Computed values

We ran DFT-r2SCAN on Ba$_3$N$_3$Si (space group R-3) (remark: doubtful: the gap is so narrow that the bands may be crossed or inverted) and found that its calculated minimum direct band gap is 0.174 eV. We ran WC on Ni2Ge (space group P63/mmc) and found that its DOS within ~0.2 eV of E$_F$ is 0.620 states/eV per atom. We ran DFT-PBEsol on BiSbSiZn (space group I2$_1$2$_1$2$_1$) and found that its volume is 28.6 Å^3/atom. When AgBaMg$_2$Si (space group I4mm) (+3% (001) biaxial strain, out-of-plane dimension fixed) is calculated with DFT-r2SCAN, the calculated E$_g$ is 0.00 eV. We ran r2SCAN+D3(BJ) on As$_2$C$_6$Cl$_2$S$_4$ (space group P2$_1$/c) and found that its volume is 20.6 Å^3/atom. When F$_5$FrMnTl (space group Pmmm) is calculated with DFT-HSE06, the bulk modulus B$_0$ is 22 GPa. When Al$_3$As$_3$Ga$_4$P$_4$ (space group R3m) is calculated with DFT-HSE06, the calculated minimum direct band gap is 2.098 eV. We ran DFT-PBEsol on ClGe$_2$H$_4$IK$_2$ (space group Pm) and found that its calculated E$_g$ is 2.14 eV. We ran BEEF-vdW on AlNNb (space group P4/nmm) and found that its volume is 12.4 Å^3/atom. We ran HSE06+D3 on C$_8$H$_{10}$ (space group Pbca) ((100)-plane biaxial strain: -4.5%) and found that its calculated minimum direct band gap is 7.080 eV. We ran PET-OMat-S (machine-learned potential) on Ag$_2$PbPd$_3$ (space group Cmmm) and found that its bulk modulus B$_0$ is 111 GPa. We ran DFT (LDA) on CdSe$_4$Te$_2$Zn$_5$ (space group P31m) ((0001)-plane biaxial strain: -1.6%) and found that its calculated minimum direct band gap is 0.835 eV. When AlPt$_2$Sc$_2$ (space group Immm) is calculated with DFT-r2SCAN, the DOS within ~0.2 eV of E$_F$ is 0.593 states/eV per atom, the polycrystalline shear modulus in the Voigt-Reuss-Hill approximation is 48.29 GPa, the polycrystalline Young's modulus (Hill) is 130.0 GPa, the isotropic Poisson ratio (VRH) is 0.345, the polycrystalline longitudinal elastic wave velocity v$_l$ is 4.705 km s⁻¹ and the transverse elastic wave velocity in the polycrystal is 2.285 km s⁻¹. We ran rigid-ion Morse (force field) on strontia (space group P6$_3$/mmc) ((11-20)-plane biaxial strain: +2%) and found that its ΔE vs. the undeformed cell is 6.315 meV atom⁻¹ and its mean in-plane stress (negative in compression) is 2.916 GPa. When AlGePt$_5$ (space group P4/mmm) is calculated with PET-OMAD-S (machine-learned potential), the softest optical mode frequency at q = 0 (negative if unstable) is 65.80 1/cm. When AsAuC$_2$Ta$_4$ (space group P-6m2) ((0001)-plane biaxial strain: +0.8%) is calculated with DFT-r2SCAN, the calculated E$_g$ is 0.00 eV. When In4NP2As (space group Pm) (-3% biaxial strain in the (100) plane, other dimensions held) is calculated with GFN1-xTB (tight binding), the ΔE vs. the undeformed cell is 21.05 meV atom⁻¹ and the mean in-plane stress (negative in compression) is -4.897 GPa. When Cu$_3$Mn$_3$Se$_8$ (space group R-3m) (collinear up-up-down state) is calculated with DFT-HSE06, the largest atomic spin magnetic moment is 3.537 μB. When ordered Ga$_{0.5}$Al$_{3.5}$NAs$_3$ (space group Pm) is calculated with DFT-PBEsol, the formation energy is -0.40 eV per atom. When InGa7Se7S (space group P3m1) (at 4.5 GPa) is calculated with PBEsol+D3, the electron effective mass m* is 0.33 m0. We ran PET-OMat-S (machine-learned potential) on B$_2$NbV (space group Amm2) and found that its volume is 10.4 Å^3/atom. When CuAuIn (space group Imma) is calculated with DFT-PBEsol, the formation energy is -0.06 eV per atom. When HgLi$_4$P$_2$ (space group R-3m) is calculated with MACE-MPA-0 (machine-learned potential), the bulk modulus B$_0$ is 36 GPa. When BaAu2HfSe4 (space group I222) is calculated with DFT-PBEsol, the crystallographic density D$_x$ is 7.776 g/cm³, the average distance from each atom to its closest neighbor is 2.581 Å, the lattice parameter along the a axis is 6.317 Å, the length of lattice vector b is 8.128 Å, the c-axis length is 8.531 Å and the average of the 5 shortest interatomic distances from the Au site is 2.780 Å.